First-principles data

According to DFT (PBEsol), AuRhS2 (R-3m) (remark: doubtful) has a c-axis lattice parameter of 20.70 Å.
At the MACE-MPA-0 (machine-learned potential) level, LaYSbN2 (I4mm) (remark: doubtful: it relaxed to a cell whose proportions differ from the given one's by over 8%) shows a wavenumber of the lowest-lying optical phonon at the Brillouin zone centre (negative if imaginary) of 42.44 cm^-1.
At the DFT (PBEsol) level, HfTiRuPtSb2 (Cc) (+2.4% uniaxial strain along [010]) (remark: doubtful) shows a one-third of the trace of the high-frequency dielectric tensor of 18.64 and a long-wavelength refractive index n_∞ averaged over polarisation directions of 4.318.
According to PET-MAD-S 1.6 (machine-learned potential), AlBN2 (P3m1) (+0.5% biaxial strain in the (0001) plane) has a strain energy of 0.741 meV/atom and a mean in-plane normal stress in the tension-positive convention of 2.862 GPa.
At the B3LYP level, Ga3AlNAs3 (Pm) (-0.5% biaxial strain in the (001) plane) shows a cell volume per atom of 19.9 Å3/atom.
At the MACE-MPA-0 (machine-learned potential) level, In2BNP2 (Cm) (-0.75% uniaxial strain along [001]) shows a wavenumber of the lowest-lying optical phonon at the Brillouin zone centre (negative if imaginary) of 67.95 cm^-1.
At the DFT (r2SCAN) level, Hf2TeSe (Pc) shows an average distance d_avg from Se to the 6 nearest atoms of 2.794 Å and an average distance d_avg from Te to the 6 nearest atoms of 2.825 Å.
At the PET-OMat-S (machine-learned potential) level, Pb2MnO3 (Immm) (remark: not the ground state; without LO-TO splitting) shows a highest phonon wavenumber at q = 0 (without LO–TO splitting) of 539 cm^-1.
According to DFT-LDA, InAsS3Se (P1) has a cell volume per atom of 24.4 Å3/atom.
According to RS-DDH, ordered In0.75Ga0.25Se (R3m) has a computed energy band gap of 1.16 eV.
At the HSE12+SOC level, Na3TeF (Pm-3m) (remark: without LO-TO splitting) shows a highest phonon wavenumber at q = 0 (without LO–TO splitting) of 231 cm^-1.
According to DFT-LDA, Rb2BaSrSb2 (P-4m2) has an enthalpy of formation of -0.71 eV per atom.
At the DFT-LDA level, Y6Pd2LiHg3 (I4mm) shows a cell volume per atom of 21.9 Å3/atom.
At the DFT (r2SCAN) level, Mg4LaY (F-43m) (-3% biaxial strain in the (110) plane) shows a density of 3.447 g/cc, a nearest-neighbor distance averaged over all atoms of 3.156 Å, a minimum first-shell coordination distance d_min of Mg of 2.971 Å, a longest Mg–neighbour distance in the first coordination sphere of 3.134 Å and an ε_zz (z normal to the (110) plane) of 2.130 %.
According to DFT (PBEsol), PbPtWO6 (P312) has a bulk modulus of 102 GPa.
According to LDA+U, RbFeO6Cl (P312) (remark: doubtful) has an electron effective mass m* of 3.25 m₀.
At the PET-MAD-S 1.6 (machine-learned potential) level, Ga2AlN3 (P3m1) (at 5 GPa) shows a cell volume per atom of 10.8 Å3/atom.
At the DFT (r2SCAN) level, Pd3Al (I4/mmm) shows a computed energy band gap of 0.00 eV.
According to AM05, fluorite-type iron disilicide has a wavenumber of the lowest-lying optical phonon at the Brillouin zone centre (negative if imaginary) of 317.8 cm^-1.
At the rVV10 level, Se5S3 (P1) shows a computed direct gap E_g,dir of 1.261 eV.
According to HSE06+BSE, LiAlO2 (Pna21) has a binding energy of the lowest Q = 0 exciton of 1.194 eV and a 589 nm refractive index with excitonic contributions included of 1.725. As measured, it has a refractive index of 1.604 (orthorhombic, at 589 nm, least principal value).
At the r2SCAN+D3(BJ)-ATM level, CsNaPdH2 (I4mm) (+0.75% biaxial strain in the (001) plane) (remark: without LO-TO splitting) shows a highest phonon wavenumber at q = 0 (without LO–TO splitting) of 1773 cm^-1.
According to DD-r2SCANH, SrPb2Br5Cl (Cm) (on the lattice of CaPb2Br5Cl) has a computed direct gap E_g,dir of 5.312 eV.
According to DFT (PBEsol), SrYAuS3 (Cmcm) has a wavenumber of the lowest-lying optical phonon at the Brillouin zone centre (negative if imaginary) of 24.86 cm^-1.